First-principles data

Task: estimate the DFT-r2SCAN result for orthorhombic FeCo$_2$Si$_3$ (P2$_1$2$_1$2$_1$).
Answer: formation energy -0.4 eV/atom